DFT results

AlAs2B3N2 in R3m, #160
functional: PET-OMat-S (machine-learned potential)
remark: without LO-TO splitting
highest zone-center phonon: 1017 cm-1

O4SiW in Cmmm, #65
functional: LDA
remark: without LO-TO splitting
highest zone-center phonon: 909 cm-1

AlAsGaP in Pmm2, #25
functional: PBEsol
remark: without LO-TO splitting
highest zone-center phonon: 422 cm-1

NTi, lattice parameters set to ScN values
functional: PBEsol
remark: without LO-TO splitting
highest zone-center phonon: 331 cm-1

Ga2In2Se3Te in P3m1, #156
functional: LDA
remark: without LO-TO splitting
highest zone-center phonon: 268 cm-1

Cl2IRb3 in P-6m2, #187, lattice parameters set to K3Cl2I values
functional: LDA
remark: without LO-TO splitting
highest zone-center phonon: 197 cm-1

RuAl5 in R-3c
functional: PET-OMat-S (machine-learned potential)
remark: without LO-TO splitting
highest zone-center phonon: 391 cm-1

LaNSc3 in Pm-3m, #221
functional: PET-OMat-S (machine-learned potential)
remark: without LO-TO splitting
highest zone-center phonon: 246 cm-1